Al3Ta(110) surface reaction AlCl3* → AlCl2* + Cl* (Al-terminated slab, 17.2 at./nm² of preadsorbed Al), 1.4 nm² of surface per periodic cell
functional: harmonic transition-state theory on rev-vdW-DF2
remark: this method missed its lab check on clean surfaces' barriers; the saddle has no imaginary mode on a rigid slab; may be too fast, as any rise to the separated fragments isn't counted
log10 k_fwd (s⁻¹) at 200 °C: 10.5
log10 k_fwd (s⁻¹) at 300 °C: 10.9
log10 k_fwd (s⁻¹) at 400 °C: 11.2
reactive sticking coefficient at 300 °C (log10): 0.0

CH3CH2I* dissociation to C2H5* and I* on the Ru(0001) surface with 1.9 preadsorbed EtCp ligands per nm², 1.59 nm² of surface per periodic cell
functional: harmonic transition-state theory on r2SCAN+rVV10//rev-vdW-DF2
remark: the same calculation in rev-vdW-DF2 missed its lab check on clean surfaces' barriers; further bonds break past the saddle
log10 k_fwd (s⁻¹) at 200 °C: 11.5
log10 k_fwd (s⁻¹) at 300 °C: 11.8
log10 k_fwd (s⁻¹) at 400 °C: 11.9
common logarithm of the rate constant of the back reaction in s⁻¹ per site, at 300 °C and unit coverages: -1.9

AlH(CH3)2* → AlH(CH3)* + CH3* on the Al/Ir-terminated IrAl(110) surface with 3.9 preadsorbed Al atoms/nm², 1.02 nm² of surface per periodic cell
functional: harmonic transition-state theory on optB88-vdW//rev-vdW-DF2
remark: the same calculation in rev-vdW-DF2 missed its lab check on clean surfaces' barriers; it may split as it lands; the saddle is mainly another motion than the bond's breaking
log10 k_fwd (s⁻¹) at 200 °C: 4.7
log10 k_fwd (s⁻¹) at 300 °C: 6.0
log10 k_fwd (s⁻¹) at 400 °C: 7.0

the reaction CH3OH* → CH3O* + H* on Rh(111) precovered with 3.0 PF3 per nm², 1.01 nm² cell
functional: harmonic transition-state theory on RPBE//rev-vdW-DF2
log10 k_fwd (s⁻¹) at 200 °C: 4.9
log10 k_fwd (s⁻¹) at 300 °C: 6.3
log10 k_fwd (s⁻¹) at 400 °C: 7.3
common logarithm of the rate constant of the back reaction in s⁻¹ per site, at 300 °C and unit coverages: 7.0

the reaction Al(CH3)2ClF* → Al(CH3)2F* + Cl* on Al-terminated D023-ZrAl3(110)
functional: harmonic transition-state theory on RPBE//rev-vdW-DF2
remark: the barrier may be too low, as DFT didn't follow the whole path
log10 k_fwd (s⁻¹) at 200 °C: 5.2
log10 k_fwd (s⁻¹) at 300 °C: 6.5
log10 k_fwd (s⁻¹) at 400 °C: 7.4
common logarithm of the rate constant of the back reaction in s⁻¹ per site, at 300 °C and unit coverages: 7.8

reaction MoO2(acac)2* → MoO2(acac)* + acac* on Mo(321) precovered with 7.8 O per nm², 1.67 nm² cell, acac: acetylacetonate
functional: harmonic transition-state theory on r2SCAN+rVV10//rev-vdW-DF2
remark: the same calculation in rev-vdW-DF2 missed its lab check on clean surfaces' barriers; DFT didn't follow the whole path; may be too fast, as any rise to the separated fragments isn't counted
log10 k_fwd (s⁻¹) at 200 °C: 1.1
log10 k_fwd (s⁻¹) at 300 °C: 3.2
log10 k_fwd (s⁻¹) at 400 °C: 4.6
log10 of the probability of reaction per impinging gas molecule at 300 °C, provided the layer does not block it: 0.0

reaction SiH3N(CH3)2* → N(CH3)2* + SiH3* on Si-terminated NiSi2(111) precovered with 3.5 N(CH3)2 per nm², 1.15 nm² of surface per periodic cell
functional: harmonic transition-state theory on RPBE//rev-vdW-DF2
remark: the layer rearranges into a higher form than its reference, and a lower one may exist; may be too fast, as any rise to the separated fragments isn't counted; the reactant is unbound in this method, so this means little
log10 k_fwd (s⁻¹) at 200 °C: -18.6
log10 k_fwd (s⁻¹) at 300 °C: -13.7
log10 k_fwd (s⁻¹) at 400 °C: -10.3

reaction Si3H8* + F* → SiH3SiH2SiH2* + HF* on Si-terminated MnP-type RhSi(011) (axes b < a < c) precovered with 10.1 F per nm², 1.58 nm² of surface per periodic cell
functional: harmonic transition-state theory on rev-vdW-DF2
remark: this method missed its lab check on clean surfaces' barriers; the surface itself rearranges; the layer rearranges into a lower form than its reference; the layer has a lower arrangement that the search missed; may include a further rebuilding of the surface; only an estimate, as no saddle converged
log10 of the forward rate constant in site⁻¹ s⁻¹ at 200 °C and unit coverages: -11.9
log10 of the forward rate constant in site⁻¹ s⁻¹ at 300 °C and unit coverages: -7.3
log10 of the forward rate constant in site⁻¹ s⁻¹ at 400 °C and unit coverages: -4.1

reaction Co(tmeda)Cl2* → Co(CH3N(CH2)CH2CH2N(CH3)CH3)Cl2* + H* on Co/Si-terminated CoSi(100) precovered with 6.4 Cl per nm², 1.56 nm² cell, tmeda: tetramethylethylenediamine
functional: harmonic transition-state theory on optB88-vdW//rev-vdW-DF2
remark: the same calculation in rev-vdW-DF2 missed its lab check on clean surfaces' barriers; the barrier may be too low, as DFT didn't follow the whole path; may be too fast, as any rise to the separated fragments isn't counted
log10 k_fwd (s⁻¹) at 200 °C: 0.3
log10 k_fwd (s⁻¹) at 300 °C: 2.7
log10 k_fwd (s⁻¹) at 400 °C: 4.3

reaction Ir(cod)(Cp)* → Ir(cod)* + (Cp)* on Ir(111) precovered with 5.6 NH per nm², 1.61 nm² cell, cod: 1,5-cyclooctadiene
functional: harmonic transition-state theory on rev-vdW-DF2
remark: this method missed its lab check on clean surfaces' barriers; the layer has a lower arrangement that the search missed; the search may have missed a lower arrangement of the layer; the saddle is mainly another motion than the bond's breaking; may be too fast, as any rise to the separated fragments isn't counted
log10 k_fwd (s⁻¹) at 200 °C: -4.4
log10 k_fwd (s⁻¹) at 300 °C: -1.4
log10 k_fwd (s⁻¹) at 400 °C: 0.8
log10 of the probability of reaction per impinging gas molecule at 300 °C, provided the layer does not block it: -10.7

WOF4* → WOF3* + F* over Si-terminated tetragonal WSi2(112) in the presence of 4.8 CH3 per nm², 1.24 nm² of surface per periodic cell
functional: harmonic transition-state theory on RPBE//rev-vdW-DF2
remark: the layer rearranges into a higher form than its reference, and a lower one may exist; may be too fast, as any rise to the separated fragments isn't counted
log10 k_fwd (s⁻¹) at 200 °C: -10.4
log10 k_fwd (s⁻¹) at 300 °C: -6.5
log10 k_fwd (s⁻¹) at 400 °C: -3.8
log10 of the probability of reaction per impinging gas molecule at 300 °C, provided the layer does not block it: -23.1

elementary step SiH3N(CH3)2* → N(CH3)2* + SiH3* over the Si termination of TaSi2(10-12) in the presence of preadsorbed tantalum (17.7 atoms/nm²), 1.53 nm² of surface per periodic cell
functional: harmonic transition-state theory on rev-vdW-DF2
remark: this method missed its lab check on clean surfaces' barriers; an adsorbed state may be short-lived; it may split as it lands; the layer has a lower arrangement that the search missed; may be too fast, as any rise to the separated fragments isn't counted; further bonds break past the saddle
log10 k_fwd (s⁻¹) at 200 °C: 11.6
log10 k_fwd (s⁻¹) at 300 °C: 11.9
log10 k_fwd (s⁻¹) at 400 °C: 12.1

the reaction CH3CH2CH2* → CH3CHCH2* + H* on Al-terminated NiAl(100)
functional: harmonic transition-state theory on r2SCAN+rVV10//rev-vdW-DF2
remark: the same calculation in rev-vdW-DF2 missed its lab check on barriers; the barrier may be too low, as DFT didn't follow the whole path
log10 k_fwd (s⁻¹) at 200 °C: 4.0
log10 k_fwd (s⁻¹) at 300 °C: 5.5
log10 k_fwd (s⁻¹) at 400 °C: 6.7
common logarithm of the rate constant of the back reaction in s⁻¹ per site, at 300 °C and unit coverages: 1.8

the reaction SiH3Cl* → SiH3* + Cl* on Si-terminated IrSi(011) (axes b < a < c) precovered with 4.4 PF3 per nm², 1.57 nm² cell
functional: harmonic transition-state theory on RPBE//rev-vdW-DF2
remark: only an estimate, as no saddle converged; the reactant is unbound in this method, so this means little
log10 k_fwd (s⁻¹) at 200 °C: -5.6
log10 k_fwd (s⁻¹) at 300 °C: -2.9
log10 k_fwd (s⁻¹) at 400 °C: -1.0

reaction cyclo[CH(Si)CHCHCHCH]* → (Cp)* + Si* on Si-terminated HfSi(210) (axes b < c < a)
functional: harmonic transition-state theory on RPBE//rev-vdW-DF2
remark: the barrier may be too low, as DFT didn't follow the whole path
log10 k_fwd (s⁻¹) at 200 °C: 11.2
log10 k_fwd (s⁻¹) at 300 °C: 11.5
log10 k_fwd (s⁻¹) at 400 °C: 11.8
common logarithm of the rate constant of the back reaction in s⁻¹ per site, at 300 °C and unit coverages: 4.4

chlorine transfer from adsorbed Al(CH3CH(CH2)CH3)Cl to the Al-terminated Ni2Al3(10-11) surface leaving adsorbed Al(CH3CH(CH2)CH3)
functional: harmonic transition-state theory on r2SCAN+rVV10//rev-vdW-DF2
remark: the same calculation in rev-vdW-DF2 missed its lab check on barriers
log10 k_fwd (s⁻¹) at 200 °C: 11.7
log10 k_fwd (s⁻¹) at 300 °C: 11.8
log10 k_fwd (s⁻¹) at 400 °C: 11.9
common logarithm of the rate constant of the back reaction in s⁻¹ per site, at 300 °C and unit coverages: 7.6

the reaction Al(C2H5)(Cp)* → Al(Cp)* + C2H5* on Al/Rh-terminated RhAl(110)
functional: harmonic transition-state theory on optB88-vdW//rev-vdW-DF2
remark: the same calculation in rev-vdW-DF2 missed its lab check on barriers; an adsorbate's ring lies on the surface, and has nearly left its metal
log10 k_fwd (s⁻¹) at 200 °C: 4.0
log10 k_fwd (s⁻¹) at 300 °C: 5.7
log10 k_fwd (s⁻¹) at 400 °C: 6.9

AlH3(a) → AlH2(a) + H(a) on RuAl(110)-Al/Ru
functional: harmonic transition-state theory on r2SCAN+rVV10//rev-vdW-DF2
remark: the same calculation in rev-vdW-DF2 missed its lab check on barriers; the slab's lower magnetic state isn't used
log10 k_fwd (s⁻¹) at 200 °C: 12.6
log10 k_fwd (s⁻¹) at 300 °C: 12.7
log10 k_fwd (s⁻¹) at 400 °C: 12.8
reactive sticking coefficient at 300 °C (log10): 0.0

surface reaction CNH2_ads → NH2_ads + C_ads at the Co/Si-terminated (110) surface of CoSi2
functional: harmonic transition-state theory on optB88-vdW//rev-vdW-DF2
remark: the same calculation in rev-vdW-DF2 missed its lab check on barriers
log10 k_fwd (s⁻¹) at 200 °C: -3.2
log10 k_fwd (s⁻¹) at 300 °C: -0.4
log10 k_fwd (s⁻¹) at 400 °C: 1.5
common logarithm of the rate constant of the back reaction in s⁻¹ per site, at 300 °C and unit coverages: -3.2

reaction Ti(N(CH3)2)2(NH)Cl* → Ti(N(CH3)2)2(HCl)N* on N/Ti-terminated TiN(100)
functional: harmonic transition-state theory on rev-vdW-DF2
remark: this method missed its lab check on barriers; probably too high; no saddle, and the path may rise further
log10 k_fwd (s⁻¹) at 200 °C: -11.8
log10 k_fwd (s⁻¹) at 300 °C: -6.9
log10 k_fwd (s⁻¹) at 400 °C: -3.5

reaction Sc(Me-amd)Cp2* → Sc(cyclo[CCHCHCHCH])(Me-amd)(Cp)* + H* on Sc/Si-terminated ScSi(010) (axes c < a < b), Me-amd: N,N'-dimethylacetamidinate
functional: harmonic transition-state theory on rev-vdW-DF2
remark: this method missed its lab check on barriers; an adsorbate's ring lies on the surface, and has nearly left its metal
log10 k_fwd (s⁻¹) at 200 °C: 5.0
log10 k_fwd (s⁻¹) at 300 °C: 6.5
log10 k_fwd (s⁻¹) at 400 °C: 7.5
common logarithm of the rate constant of the back reaction in s⁻¹ per site, at 300 °C and unit coverages: 3.0

surface step Al(CH3CH(CH2)CH3)3* + CuI* → Al(CH3CH(CH2)CH3)3I* + Cu* at θ-CuAl2 (101), Al/Cu termination
functional: harmonic transition-state theory on RPBE//rev-vdW-DF2
remark: only an estimate, as no saddle converged
log10 of the forward rate constant in site⁻¹ s⁻¹ at 200 °C and unit coverages: 8.9
log10 of the forward rate constant in site⁻¹ s⁻¹ at 300 °C and unit coverages: 9.5
log10 of the forward rate constant in site⁻¹ s⁻¹ at 400 °C and unit coverages: 9.9
common logarithm of the rate constant of the back reaction in s⁻¹ per site, at 300 °C and unit coverages: 10.1

the reaction cyclo[C(CH3)(O)CHCHCHCH]* → CH3C(O)CHCHCHCH* on Pt(111)
functional: harmonic transition-state theory on RPBE//rev-vdW-DF2
log10 k_fwd (s⁻¹) at 200 °C: 5.4
log10 k_fwd (s⁻¹) at 300 °C: 6.9
log10 k_fwd (s⁻¹) at 400 °C: 7.9
common logarithm of the rate constant of the back reaction in s⁻¹ at 300 °C: 1.0

reaction CH3* → CH2* + H* on Al-terminated γ-TiAl(110) precovered with 10.2 CH3 per nm², 1.37 nm² of surface per periodic cell
functional: harmonic transition-state theory on RPBE//rev-vdW-DF2
remark: the surface itself rearranges; the layer rearranges into a lower form than its reference; the layer has a lower arrangement that the search missed; counts from the reactant's rearranged layer; the top may be too high, as its layer is in a higher form than the reactant's; may include a further rebuilding of the surface
log10 k_fwd (s⁻¹) at 200 °C: 7.3
log10 k_fwd (s⁻¹) at 300 °C: 8.3
log10 k_fwd (s⁻¹) at 400 °C: 9.0
common logarithm of the rate constant of the back reaction in s⁻¹ per site, at 300 °C and unit coverages: 1.0

the reaction Mo(NH3)(PF3)4* → Mo(NH2)(PF3)4* + H* on Mo/N-terminated β-Mo2N(001)
functional: harmonic transition-state theory on RPBE//rev-vdW-DF2
log10 k_fwd (s⁻¹) at 200 °C: 3.0
log10 k_fwd (s⁻¹) at 300 °C: 4.6
log10 k_fwd (s⁻¹) at 400 °C: 5.8
common logarithm of the rate constant of the back reaction in s⁻¹ per site, at 300 °C and unit coverages: -4.5

the reaction Ni(CH2CHCH2)2* → Ni(CH2CHCH2)* + CH2CHCH2* on Ni/Si-terminated NiSi(111) precovered with 2.6 N(CH3)2 per nm², 1.16 nm² cell
functional: harmonic transition-state theory on RPBE//rev-vdW-DF2
remark: the layer rearranges into a higher form than its reference, and a lower one may exist; no saddle was found on the path; may be too fast, as any rise to the separated fragments isn't counted; the reactant is unbound in this method, so this means little
log10 k_fwd (s⁻¹) at 200 °C: 8.3
log10 k_fwd (s⁻¹) at 300 °C: 9.1
log10 k_fwd (s⁻¹) at 400 °C: 9.7

elementary step Cu(CH3C(O)CHC(CH2)O)* -> Cu* + CH3C(O)CHC(CH2)O* over Al/Cu-terminated η2-CuAl(001), axis setting b < c < a
functional: harmonic transition-state theory on r2SCAN+rVV10//rev-vdW-DF2
remark: the same calculation in rev-vdW-DF2 missed its lab check on barriers
log10 k_fwd (s⁻¹) at 200 °C: 2.7
log10 k_fwd (s⁻¹) at 300 °C: 4.5
log10 k_fwd (s⁻¹) at 400 °C: 5.7
common logarithm of the rate constant of the back reaction in s⁻¹ per site, at 300 °C and unit coverages: 5.8

decomposition of surface-bound AlHCl2 to surface-bound AlHCl and chlorine adatom on Co(0001)
functional: harmonic transition-state theory on RPBE//rev-vdW-DF2
remark: a bond is so stretched that an adsorbate may be little more than its pieces; the saddle has no imaginary mode on a rigid slab
log10 k_fwd (s⁻¹) at 200 °C: 11.9
log10 k_fwd (s⁻¹) at 300 °C: 12.0
log10 k_fwd (s⁻¹) at 400 °C: 12.0

MoOCl4* → MoCl4* + O* over Si-terminated tetragonal MoSi2(112) in the presence of 6.5 CH3 per nm², 1.24 nm² of surface per periodic cell
functional: harmonic transition-state theory on rev-vdW-DF2
remark: this method missed its lab check on clean surfaces' barriers; the surface itself rearranges; the layer rearranges into a higher form than its reference, and a lower one may exist; an adsorbed state may be short-lived; the layer has a lower arrangement that the search missed; the saddle has no imaginary mode on a rigid slab; may include a further rebuilding of the surface; may be too fast, as any rise to the separated fragments isn't counted
log10 k_fwd (s⁻¹) at 200 °C: -2.8
log10 k_fwd (s⁻¹) at 300 °C: 0.1
log10 k_fwd (s⁻¹) at 400 °C: 2.1

HfHCl2(a) → HfCl2(a) + H(a) on HfN(100)-Hf/N
functional: harmonic transition-state theory on rev-vdW-DF2
remark: this method missed its lab check on barriers
log10 k_fwd (s⁻¹) at 200 °C: 5.3
log10 k_fwd (s⁻¹) at 300 °C: 6.7
log10 k_fwd (s⁻¹) at 400 °C: 7.7
common logarithm of the rate constant of the back reaction in s⁻¹ per site, at 300 °C and unit coverages: 9.4

the reaction Ti(N(CH3)2)3(Cp)* → Ti(cyclo[CCHCHCHCH])(N(CH3)2)3* + H* on Si-terminated C54-TiSi2(111) precovered with 17.6 Ti per nm², 1.82 nm² cell
functional: harmonic transition-state theory on RPBE//rev-vdW-DF2
remark: the program warned about an electronic state; an adsorbed state may be short-lived; may be too fast, as any rise to the separated fragments isn't counted
log10 k_fwd (s⁻¹) at 200 °C: 12.8
log10 k_fwd (s⁻¹) at 300 °C: 13.0
log10 k_fwd (s⁻¹) at 400 °C: 13.1